Calculated properties

loss of one Cl atom from adsorbed SiCl3CH3 to the Co/Si-terminated CoSi2(110) surface, leaving SiCl2CH3* and Cl*; rev-vdW-DF2 (remark: not checked against measurements); energy of reaction with all species adsorbed separately -0.77 eV
zinc-blende Si0.5Ge0.5, Ag_{Si}, chemically ordered alloy, total spin moment of 2 μ_B in the +1 charge state and 1 μ_B in the 0 charge state; DD-r2SCAN (remark: the spin is unsure; such barriers missed their lab check, and real ones can be far lower); Marcus barrier for hole capture in charge state 0 0.10 eV
free-standing (101) slab of nonpolar orthorhombic (Pbcn) HfO2 with 8 cation layers, Miller indices referred to a 4.9 × 5.7 × 5.2 Å cell, clean surface; PBEsol on r2SCAN+rVV10 geometries (remark: not checked against measurements; it may have no barrier to the lower form; only metastable); γ_surf (mean of both faces) 1.57 J/m2; energy measured from that of the bulk P21/c monoclinic structure 632.7 meV per cation; magnitude of the vacuum-level offset between the two faces 0.00 eV
4H-SiC (space group P63mc, No. 186), Mg_{Si}–F_{i} complex, 4H polytype, charge +1, spin 1, on the quasi-cubic site of Si, about Cs symmetry, nucleus: C with 4 Si at 1.88 to 1.90 Å, 2.82 Å from the atom with the most spin, mean of 2 alike; DD-PBE0 on HSE06 geometries; A_iso(¹³C) 5.87 MHz; ¹³C anisotropic hyperfine parameter b (A∥ = a + 2b) 3.49 MHz; Voronoi spin population of the atom 0.060 electrons
a shorted capacitor of polar (Pca21) Hf0.5Zr0.5O2 (001) between Si-ended CoSi2(001) electrodes, 8 cation planes thick, ordered alloy, fluorite-type CoSi2 strained to fit the film, abrupt single-domain model, polarization counted from cubic fluorite, with 1/2 O removed for each outermost cation at its top interface, polarized toward the top interface; HSE06 band edges on the r2SCAN+rVV10 line-up (remark: this method missed its lab check; the electrode is strained by up to 5.1%); n-type Schottky barrier with polarisation pointing away from the interface 1.93 eV; electron Schottky barrier height with polarization pointing toward the interface 1.73 eV; hole SBH at the interface on the tail side of the polarization vector 3.82 eV; hole barrier Φh at the interface with positive bound polarization charge 4.02 eV
amorphous In-Ga-Zn oxide (In:Ga:Zn = 2:1:3), O atom (neighbours Zn at 2.08 Å (which has 4 O), In at 2.11 Å (4 O), In at 2.11 Å (5 O), In at 2.35 Å (6 O); 1.98 Å from the defect) at an O vacancy (charge +2; the missing O was bonded to 2 In and 2 Zn; nearest metals Zn at 2.1 Å, In at 2.3 Å, In at 2.3 Å, Zn at 2.4 Å and Zn at 3.5 Å); r2SCAN ΔSCF (remark: not checked against measurements; a learned potential made the glass; without the cell's charged background, about 0.2 eV higher per unit of positive charge); O 1s binding energy relative to the average for oxygen in the defect-free film -0.05 eV
Si(100)-(2×1), with one H on each dimer atom, reaction Si-H* + TaCl5 → Si-Cl* + TaHCl4 (ligand's swap with surface hydrogen), 1.18 nm² cell; r2SCAN+rVV10 (remark: not checked against measurements); adsorption energy E_ads of the reactant (negative = exothermic) -0.77 eV; reaction energy from separated reactants to separated products 0.37 eV; reaction energy ΔEr before product desorption, referenced to the separated reactants -0.07 eV; E_des of the gas-phase product 0.44 eV
oxygen vacancy in amorphous In–Al–Zn–O (In:Al:Zn = 3:1:2), site average; HSE06 + transition-state theory with r2SCAN prefactors (remark: a learned potential made the glass; not checked against measurements; leaves out hops that are too fast for the theory, which lowers the mean); lg(k/s⁻¹) of lowest-barrier vacancy hopping at 400 °C in charge state +2 8.0
amorphous InGaZnO4 with a surface OH density of 6.9 nm⁻², band of the twist of CH2 bonded to C and N (mixed with the wag of CH2 bonded to C and N; the higher in wavenumber of 2 such; one mode per cell) at the reacting site before the step O-H* + O-SiH2(NEt2)* → (O)2SiH2* + HNEt2 (earlier: SiH2(NEt2)2 binds at O-H and loses NEt2 as HNEt2), computational cell 1.2 nm² in area; PBEsol (remark: such values missed their lab check in r2SCAN+rVV10; one small patch, and a learned potential made the glass); harmonic frequency 1300 1/cm
amorphous HfO2 and amorphous SiO2 between TiN(001) electrodes with 1.7 more O per nm², Ti atom (bonded to 5 N at 2.07 to 2.12 Å and 1 O at 2.08 Å; bonded to the added O; 2.2 Å into the electrode from the electrode's outer plane against the amorphous HfO2) at O on N's site (in the electrode's outer plane against the amorphous HfO2) in a stack; r2SCAN ΔSCF (remark: atoms' shifts narrowly missed their lab check; one small model of the interface; the stack has a lower, rebuilt form); Ti 2p3/2 core-electron binding energy (CEBE) from the Fermi level, with one-line calibration to experiment 455.11 eV; ΔEB(Ti 2p) relative to the electrode-interior average without the defect -0.02 eV
the reaction Ru(CH2CHCH2)2(cod)* → Ru(CH2CHCH2)(CH2CHCH)(cod)* + H* on Ru(0001) precovered with 7.5 NH per nm², 1.59 nm² cell, cod: 1,5-cyclooctadiene; harmonic transition-state theory on r2SCAN+rVV10//rev-vdW-DF2 (remark: the same calculation in rev-vdW-DF2 missed its lab check on clean surfaces' barriers; the layer has a lower arrangement that the search missed; may be too fast, as any rise to the separated fragments isn't counted); 200 °C forward rate constant, log10(k/s⁻¹) 13.0; 300 °C forward rate constant, log10(k/s⁻¹) 13.1; 400 °C forward rate constant, log10(k/s⁻¹) 13.1
hydroxyl-covered α-Al2O3(0001) bearing 5.1 bridging and 5.1 terminal OH per nm², Si atom (in C3H9Si; bonded to 3 C, and to O of the surface) of reacted SiMe3Cl (split into C3H9Si (on O) and Cl (on Al)), coverage = 0.73/nm2; PBEsol ΔSCF on r2SCAN+rVV10 geometries (remark: not checked against measurements; other products may be lower); core-level shift (CLS) of Si 2p3/2 relative to the Si atom with 3 C and one Cl as nearest neighbors in the free Me3SiCl molecule 0.39 eV
wurtzite ZnO (space group P63mc), Cu on Zn's site next to Si on Zn's site, charge +1, C1 symmetry, local vibrational mode: the 4th highest of 6, mostly of atoms other than the defect's Si; r2SCAN; fraction of the mode's kinetic energy on an O atom 1.67 Å from the defect's Si (largest fraction among 3 such atoms) 0.31; KE(O)/KE(mode) for O at 1.67 Å from defect Si (2nd highest ratio of 3 such atoms) 0.29; fractional contribution to the mode's kinetic energy from the 3rd largest contributor of 3 oxygen atoms 1.67 Å from the defect's silicon 0.25; modal KE fraction (O neighbour, 1.63 Å from defect Si) 0.11; fractional contribution of the defect's silicon atom to the kinetic energy of the mode 0.04
amorphous phase of In-Ga-Zn-O with 2:3:1 cation stoichiometry, Ga atom (bonded to 4 O; 3.34 Å from the defect) at interstitial H (charge +1; as a hydroxyl; nearest metals Ga at 2.5 Å, Ga at 2.6 Å, Ga at 2.6 Å, Zn at 2.7 Å and In at 2.8 Å); r2SCAN (remark: such values missed their lab check; a learned potential made the glass; the sign means little, as η is near 1); ⁷¹Ga C_Q -14.4 MHz; quadrupolar asymmetry parameter ηQ 0.92
adsorbate-free Pt(111), surface Pt atom (bonded to 9 Pt, and to Ga of the adsorbate; level with the adsorbate-free surface's top heavy atom; one of 3 alike) beside reacted GaEt3 (split into C2H5Ga (on Pt) and 2 × C2H5 (on Pt)), coverage = 0.94/nm2; r2SCAN on r2SCAN+rVV10 geometries (remark: other products may be lower); Bader charge on Pt in the ground state -0.22 e; Bader charge on Pt in the core-hole state, including the charge of the hole -0.12 e
amorphous ternary oxide containing indium and zinc in a mole ratio of 1 to 3, O atom (bonded to 1 In and 3 Zn; 2.99 Å from the defect) at an O vacancy holding one H (charge -1; as H on metal; the missing O was bonded to 2 In and 2 Zn; nearest metals Zn at 2.1 Å, In at 2.2 Å, In at 2.3 Å, Zn at 2.8 Å and Zn at 3.0 Å); HSE06 on r2SCAN geometries (remark: such values missed their lab check; a learned potential made the glass; it may ionize in a larger cell; metals trap two of the electrons, and in HSE06 such forms are almost never as stable as charge +1); ¹⁷O C_Q -2.39 MHz
amorphous In-Ga-Zn oxide (In:Ga:Zn = 2:1:2), Zn atom (bonded to 4 O; 3.61 Å from the defect) at an O vacancy (charge +2; the missing O was bonded to 3 In and 1 Zn; nearest metals Zn at 2.0 Å, In at 2.2 Å, In at 2.6 Å, Zn at 2.8 Å and In at 3.2 Å); r2SCAN (remark: such values missed their lab check; a learned potential made the glass); C_Q(⁶⁷Zn) -15.8 MHz; quadrupolar asymmetry parameter ηQ 0.41
zinc-blende AlAs, Mg_{i}, ground-state configuration along the migration path; HSE06 (remark: not checked against measurements); defect relaxation volume in charge state +2 at EF = E_VBM 16.1 Å^3; relaxation volume in charge state +2 with the Fermi level at the conduction band minimum 9.2 Å^3
single Fe adatom on the clean (0001) surface of α-quartz SiO2, reconstructed into siloxane bridges; rev-vdW-DF2 (remark: the same calculation in r2SCAN+rVV10 missed its lab check on barriers); adatom migration barrier for hopping in the most favorable direction 0.066 eV; Ea for hopping along the second-fastest diffusion direction 0.074 eV
loss of one I atom from adsorbed SiIOCH(CH3)2 to the Si/Ti-terminated Ti5Si3(0001) surface, leaving SiOCH(CH3)2* and I*; optB88-vdW//rev-vdW-DF2 (remark: the same calculation in rev-vdW-DF2 missed its lab check; the program warned about an electronic state); energy barrier for the surface reaction from the adsorbed initial state 0.86 eV
the reaction Si3H8* → SiH3SiH2SiH2* + H* on Si-terminated PtSi(011) (axes b < a < c) precovered with 4.4 PF3 per nm², 1.58 nm² cell; RPBE//rev-vdW-DF2 (remark: the layer has a lower arrangement that the search missed; the search may have missed a lower arrangement of the layer; the saddle is mainly another motion than the bond's breaking); ETS relative to the gas-phase reactant 1.40 eV
surface obtained by adding 7.6 F atoms per nm² to bare Mo(100), recoil ejection of MoF from the surface, 7.767 eV outward recoil normal to the surface applied to all of MoF including shared ligands, one trajectory, 8 Mo-Mo and 1 F-Mo bonds to the surface, Mo 1.60 Å below the highest atom, A = 0.79 nm², T = 0 K; r2SCAN molecular dynamics; vertical displacement of MoF at 15.51 fs 0.54 angstrom; vertical displacement of MoF at 32.62 fs 1.05 angstrom; vertical displacement of MoF at 51.42 fs 1.53 angstrom; vertical displacement of MoF at 73.06 fs 2.01 angstrom; vertical displacement of MoF at 102.48 fs 2.55 angstrom; vertical displacement of MoF at 134.8 fs 3.04 angstrom
amorphous ternary oxide containing gallium and zinc in a mole ratio of 1 to 5, Zn atom (bonded to 4 O; 2.49 Å from the defect) at interstitial H (charge +1; as a hydroxyl; nearest metals Zn at 2.4 Å, Zn at 2.5 Å, Zn at 2.5 Å, Zn at 2.6 Å and Zn at 2.6 Å); HSE06 on r2SCAN geometries (remark: such values missed their lab check; a learned potential made the glass; the sign means little, as η is near 1); C_Q(⁶⁷Zn) -11.5 MHz
H-terminated Ge(110) (one H per surface Ge atom), etch step (*Ge)(*GeH)2Ge• + ClF3(g) → (*Ge)(*GeH)2GeF + ClF2(g) (the dangling bond taking F from ClF3), simulation box with 1.36 nm² in-plane area; r2SCAN+rVV10 (remark: not checked against measurements; a structure isn't fully relaxed; other bonds change too); reaction energy from separated reactants to separated products -2.80 eV; desorption energy E_des of the volatile product 2.02 eV
Sc- and H-doped o-Hf0.5Zr0.5O2 (Pca2₁), Sc on 3.12% of cation sites and H on 1.56% of anion sites, unstressed, disorder represented by a single Zr16Hf15ScO63H quasirandom cell; PBEsol (remark: not checked against measurements); cell length a 5.237 angstrom; lattice constant b 5.033 angstrom; unit-cell edge c 5.058 angstrom
wurtzite GaN (space group P63mc), F on N's site next to Fe on Ga's site, charge +2, spin 5/2, about Cs symmetry, nucleus: Ga with 4 N at 1.93 to 1.97 Å, 3.1 Å from the atom with the most spin, mean of 2 alike; r2SCAN on HSE06 geometries; CQ(⁶⁹Ga) 10.7 MHz; Voronoi spin population of the atom 0.011 electrons
the aqueous oxidation of the Ge-Si bond of Ge(OH)3-SiH3 (a cluster model of SiGe) by H2O2 with HF, 3 further explicit waters, etchant at 1 mol/L, its parts already together, multistep oxidation; ωB97M-V/SMD//B3LYP-D4 (remark: this method missed its lab check; the change with temperature is unreliable; ωB97M-V's barriers for Ge and SiGe are far above those from measured etch rates); Δ‡G at 80 °C (greatest increase from the reactants or any preceding local minimum) 83.9 kJ/mol; common logarithm of the transition-state theory (TST) rate per bond per second with 1 molar pre-associated etchant at 80 °C 0.5
(001) SnF4, ligand transfer F* + AlCl2(CH3) → Cl* + AlFCl(CH3), which hands Cl to a top Sn atom (originally bonded to 6 F), periodic surface cell, 1.65 nm² in area; RPBE//r2SCAN+rVV10 (remark: not checked against measurements); E_ads before reaction (negative = bound) -0.81 eV; reaction energy from the separated reactants to the separated products -0.43 eV; ΔE from separated reactants to adsorbed products, prior to desorption -0.58 eV; desorption energy of the volatile product 0.14 eV
TaN (space group P-62m), (10-10) surface, ε-phase structure, 18.0 Å slab, with a stepped cut in a cell of 2.91 × 10.40 Å; r2SCAN (remark: r2SCAN probably overstates the clean faces' magnetism; may depend on the slab's thickness); WF (the lower of its 2 distinct values) 4.08 eV; WF (the higher of its 2 distinct values) 4.40 eV
amorphous ternary oxide containing gallium and zinc in a mole ratio of 1 to 2, Ga atom (bonded to 5 O; 3.61 Å from the defect) at an O vacancy (charge +2; the missing O was bonded to 1 Ga and 2 Zn; nearest metals Zn at 2.3 Å, Zn at 2.6 Å, Ga at 2.9 Å, Zn at 3.1 Å and Zn at 3.1 Å); HSE06 on r2SCAN geometries (remark: such values missed their lab check; a learned potential made the glass); ⁷¹Ga C_Q 18.3 MHz
reaction IrCp(CO)2* → Ir(CO)2* + (Cp)* on Ir(111) precovered with 1.2 (Cp) per nm², slab area 1.61 × 10⁻¹⁴ cm² per cell; optB88-vdW//rev-vdW-DF2 (remark: the same calculation in rev-vdW-DF2 missed its lab check on clean surfaces' barriers; an adsorbate's ring lies on the surface, and has nearly left its metal); energy barrier for the surface reaction from the adsorbed initial state 0.52 eV
zinc-blende CdTe (space group F-43m), I on Te's site, with the pure elements as reservoirs; r2SCAN+rVV10 with HSE06 band edges (remark: not checked against measurements); E_form (EF at midgap) -0.01 eV; most stable charge state with the Fermi level at midgap 1 e